DFT results

r2SCAN with semicore states run on amorphous oxide with a metal composition of In:Ga:Zn = 3:1:1, O atom (bonded to 3 In and 1 Zn at 2.08 to 2.31 Å), defect-free, quenched sample 4 (remark: such values missed their lab check; a learned potential made the glass) finished: quadrupole coupling C_Q of ¹⁷O = 2.70 MHz
HISS run on peroxide defect formed by hole self-trapping (charge state +2) in low-density a-InGaZnO4 (4.75 g/cm³), on atoms within a few Å of an O site at the top of the valence band, originally bonded to Zn at 1.91 Å, Zn at 1.98 Å, In at 2.06 Å, Fermi level at the conduction band minimum, against the perfect film (remark: a learned potential made the glass; not checked against measurements, and a related check on crystals missed; one site in one model) finished: formation energy (charge +2) = 4.76 eV
r²SCAN run on nitrogen substituting for oxygen in amorphous gallium zinc oxide with Ga:Zn = 1:5, at an O site originally bonded to Ga at 1.80 Å, Zn at 1.89 Å, Zn at 1.98 Å (remark: a learned potential made the glass; not checked against measurements, and a related check on crystals missed; one site in one model) finished: transition level above valence band (+1/-1) = 0.70 eV
r2SCAN on r2SCAN+rVV10 geometries run on bare W(110) slab, C atom (bonded to 3 H and O) of intact adsorbed MeOH, coverage 0.88 per nm² finished: Bader charge of C (ground state) = 0.42 e, Bader charge of C (with the core hole, counting its charge) = -0.66 e, adsorbate's gain of Bader electrons with the core hole (which overstates the charge transfer) = 0.45
r2SCAN-D4//PBE0-D3(BJ) run on gas-phase reaction Cu(thd) → Cu + thd, thd: 2,2,6,6-tetramethyl-3,5-heptanedionato (remark: not checked against measurements) finished: bond dissociation enthalpy at 298 K = 346.7 kJ/mol
PBEsol on HSE06 geometries run on beta-silicon nitride, substitutional P on the Si site next to substitutional O on the N site, charge +1, spin 1/2, on the N site with 3 Si at a mean 1.73 Å, about Cs symmetry, nucleus: Si with 4 N at 1.72 to 1.78 Å, 3.07 Å from the atom with the most spin, mean of 2 alike (remark: this charge is never the stable one; the isotropic part lacks core polarization) finished: isotropic ²⁹Si hyperfine coupling a = -8.32 MHz, axial ²⁹Si hyperfine coupling b (A∥ = a + 2b) = -1.16 MHz
harmonic transition-state theory on rev-vdW-DF2 run on CH3C(CH)O* dissociation to CH3C(C)O* + H* at the (111) surface of rhodium (remark: this method missed its lab check on barriers) finished: log10 of the forward rate constant in s⁻¹ (200 °C) = 8.3, log10 of the forward rate constant in s⁻¹ (300 °C) = 9.1, log10 of the forward rate constant in s⁻¹ (400 °C) = 9.7, log10 of the backward rate constant in s⁻¹ (300 °C, per site at unit coverages) = 8.3
r²SCAN run on amorphous In-Zn-O with In:Zn = 1:3, O atom (bonded to 3 In; to 4 In without the defect; 2.80 Å from the defect) at an O vacancy (charge +2; the missing O was bonded to 4 In; nearest metals In at 2.2 Å, In at 2.5 Å, In at 2.6 Å, In at 2.6 Å and Zn at 2.9 Å) (remark: not checked against measurements; a learned potential made the glass; without the cell's charged background, about 0.2 eV higher per unit of positive charge; with the core hole its sign may differ) finished: initial-state O 1s binding-energy shift (relative to its element's mean in the defect-free film) = 0.40 eV, initial-state O 1s binding-energy shift (relative to the same atom without the defect) = 0.37 eV
scalar-relativistic r2SCAN run on an isolated pair of neutral Mg atoms, lowest electronic state found, spin-unrestricted finished: net number of unpaired spins (0.35 Å apart) = 0.00, net number of unpaired spins (0.4 Å apart) = 0.00, net number of unpaired spins (0.45 Å apart) = 0.00, net number of unpaired spins (0.5 Å apart) = 0.00, net number of unpaired spins (0.6 Å apart) = 2, net number of unpaired spins (0.7 Å apart) = 2
RPBE//rev-vdW-DF2 run on H2 on the (321) surface of molybdenum precovered with 10.8 fluorine atoms per nm², 1.11 nm² cell (remark: the same calculation in rev-vdW-DF2 missed its lab check on clean surfaces) finished: adsorption energy (negative if bound) = 0.01 eV
RPBE//rev-vdW-DF2 run on C2H6* → C2H5* + H* step on ruthenium/silicon-terminated CsCl-type RuSi(110) finished: energy of the transition state relative to the gas-phase reactant = 1.45 eV
LAK on r2SCAN geometries run on amorphous In-Zn-O with In:Zn = 1:5, O vacancy (charge +1; the missing O was bonded to 1 In and 3 Zn; nearest metals Zn at 1.7 Å, Zn at 2.3 Å, Zn at 2.4 Å, In at 2.6 Å and Zn at 3.3 Å) (remark: not checked against measurements; a learned potential made the glass; this form is never the stable one in HSE06) finished: standard deviation of the whole ESR pattern from In, Ga and H hyperfine splittings = 9.1 mT, standard deviation of the whole ESR pattern from In, Ga and H hyperfine splittings (without the nucleus that adds most) = 3.8 mT, participation ratio of the spin (as a share of a cell of about 150 atoms) = 0.057